DFT results

| compound | space group | functional | remark | ω_max(Γ) [cm-1] |
|---|---|---|---|---|
| Ag2AuIn | P4/mmm | PET-OMAD-S (machine-learned potential) | without LO-TO splitting | 151 |